First-principles data

DFT-PBEsol run on Ni-Al compound Ni2Al5 in I4/mmm, under uniaxial strain of +1.2% in the [110] direction finished: average volume per atom = 13.8 Å³/atom
DFT (LDA) run on Mo finished: average DOS within approximately ±0.2 eV of the Fermi level = 0.638 states/eV per atom, average Fermi velocity = 7.756 10⁵ m/s
DFT-PBE run on MnInAl in Fmmm, -2.4% biaxial strain in the (010) plane finished: total magnetic moment per atom = 0.58 μB per atom
DFT-PBEsol run on FeNi3 in P4/mmm finished: average DOS within approximately ±0.2 eV of the Fermi level = 1.224 states/eV per atom, average Fermi velocity = 2.677 10⁵ m/s, electron spin polarization in an energy window around E_F = -66.73 %, largest atomic spin magnetic moment = 2.543 μ_B, direction-averaged ω_p = 6.280 eV, Drude plasma frequency for light polarized in the basal plane = 6.644 eV; vs observed: FeNi3 (Cu3Au type, Pm-3m): ordered moment = 2.99 μB (for Fe, ordered state)
DFT-PBEsol run on HfTi2MoN4 in P4/mmm finished: unit-cell parameter a = 3.054 Å, unit-cell parameter c = 8.631 Å, ρ = 8.789 g/cm3, average nearest-neighbour interatomic distance = 2.106 Å
DFT-PBE run on Sc5Al2N7 (scandium aluminum nitride) in R-3m, using the Sc5Ga2N7 cell parameters finished: effective mass of electrons = 0.32 m₀
DFT-PBEsol run on PbSi4C5 in I-4m2 finished: E_f = 0.18 eV per atom
AM05 run on GeTiO4 in P-4m2 finished: theoretical energy gap = 1.71 eV